Simulation summary

Within r2SCAN meta-GGA, a single vacancy adjacent to substitutional Zr in ruthenium (Ru) (most stable configuration on the diffusion path) (remark: a rival form or path lies close; the same calculation in PBEsol missed its lab check) is found to have a relaxation volume ΔV$_{rel}$ of 2.5 Å³. S trapped at a vacancy of Ni in NiAl [Pm-3m] (S next to 8 Al and 6 Ni) was studied in r2SCAN meta-GGA (remark: rough, from a coarse k-mesh), where its relaxation volume ΔV$_{rel}$ equals 6.5 Å³. Cl on N's site in wurtzite GaN [P63mc] (in its lowest form at each charge) was studied in r2SCAN meta-GGA (remark: not checked against measurements), where its ΔV$_{rel}$ (q = +2, E$_F$ = E$_V$) equals 15.0 Å³, its relaxation volume (charge state +2, electron reservoir at the CBM) equals 26.5 Å³, its strain derivative of the defect formation energy, dE_f/dε, for biaxial tension in the (001) plane, q = +2, E$_F$ at the VBM equals -344 meV/% and its strain derivative of the defect formation energy under uniaxial tension along [100], charge state +2, Fermi level at the VBM equals -116 meV/%. A Cl substitutional on O in cuprous oxide (Cu$_2$O) [Pn-3m] (most favourable atomic arrangement for each defect charge) was studied in HSE06 hybrid DFT (remark: not checked against measurements), where its ΔV$_{rel}$ (q = +1, E$_F$ = E$_V$) equals 20.1 Å³, its relaxation volume (charge state +1, electron reservoir at the CBM) equals 24.0 Å³, its strain derivative of the defect formation energy, dE_f/dε, for biaxial tension in the (001) plane, q = +1, E$_F$ at the VBM equals -43 meV/% and its strain derivative of the defect formation energy under uniaxial tension along [110], charge state +1, Fermi level at the VBM equals -15 meV/%. Within r2SCAN meta-GGA, interstitial Fe adjacent to substitutional B in silicon (Si) (most favourable atomic arrangement for each defect charge) is found to have a ΔV$_{rel}$ (q = +1, E$_F$ = E$_V$) of -11.8 Å³, a relaxation volume (charge state +1, electron reservoir at the CBM) of -14.6 Å³, a (dE_f/dε_∥)_min over orientations, (001) biaxial strain, tension positive, q = +1, E$_F$ = E$_{VBM}$ of 89 meV/%, a (dE_f/dε_∥)_max over orientations, (001) biaxial strain, tension positive, q = +1, E$_F$ = E$_{VBM}$ of 91 meV/%, a lowest slope of formation energy vs. tensile strain among defect orientations, uniaxial stress along [110], charge +1, Fermi level at the valence band maximum of 31 meV/% and a max. dE_f/dε over orientations (uniaxial stress ∥ [110], tensile ε > 0, q = +1, E$_F$ = E$_{VBM}$) of 58 meV/%. A Hg substitutional on Hf in m-hafnium oxide (most favourable atomic arrangement for each defect charge) was studied in HSE06 hybrid DFT (remark: not checked against measurements), where its relaxation volume in charge state 0 equals 9.4 Å³, its biaxial strain coefficient of the formation energy, (001) plane, tensile strain positive, charge state q = 0 equals -221 meV/% and its strain derivative of the defect formation energy under uniaxial tension along [100], charge state 0 equals -96 meV/%. N bound to the Al vacancy in copper dialuminide (CuAl$_2$) [I4/mcm] (N coordinated by 4 Al) was studied in r2SCAN meta-GGA (remark: rough, from a coarse k-mesh), where its relaxation volume ΔV$_{rel}$ equals 2.5 Å³. Within r2SCAN (VASP), substitutional Hf on the Si site at the (4,1) stacking fault on the (0001) plane in silicon carbide (SiC) [P6$_3$mc] (4H polytype, Zhdanov notation read towards the Si face, charge state 0) is found to have a relaxation volume far from the fault of 10.1 Å³. Within HSE06 hybrid DFT, F on O's site next to W on Hf's site in HfZrO4 [Pc] (an ordered alloy, in its lowest form at each charge) (remark: not checked against measurements) is found to have a relaxation volume in charge state 0 of 3.6 Å³. Within DD-r2SCAN, a vacant O site adjacent to a P substitutional on Si in hafnon (hafnium silicate) (most favourable atomic arrangement for each defect charge) (remark: not checked against measurements) is found to have a ΔV$_{rel}$ (q = -3, E$_F$ = E$_V$) of 8.8 Å³, a relaxation volume (charge state -3, electron reservoir at the CBM) of -2.9 Å³, a strain derivative of the defect formation energy, dE_f/dε, for biaxial tension in the (001) plane, q = -3, E$_F$ at the VBM of -207 meV/%, a lowest slope of formation energy vs. tensile strain among defect orientations, uniaxial stress along [100], charge -3, Fermi level at the valence band maximum of -130 meV/% and a max. dE_f/dε over orientations (uniaxial stress ∥ [100], tensile ε > 0, q = -3, E$_F$ = E$_{VBM}$) of -66 meV/%. Within DD-r2SCAN, Li on Zr's site in monoclinic ZrO2 [P21/c] (in its lowest form at each charge) (remark: not checked against measurements) is found to have a ΔV$_{rel}$ (q = -1, E$_F$ = E$_V$) of 3.3 Å³, a relaxation volume (charge state -1, electron reservoir at the CBM) of 3.0 Å³, a strain derivative of the defect formation energy, dE_f/dε, for biaxial tension in the (001) plane, q = -1, E$_F$ at the VBM of -2 meV/% and a strain derivative of the defect formation energy under uniaxial tension along [100], charge state -1, Fermi level at the VBM of -105 meV/%. Within HSE06 hybrid DFT, interstitial Cl in magnesium oxide (MgO) (most stable configuration on the diffusion path) (remark: not checked against measurements) is found to have a ΔV$_{rel}$ (q = +1, E$_F$ = E$_V$) of 27.4 Å³ and a relaxation volume (charge state +1, electron reservoir at the CBM) of 37.7 Å³.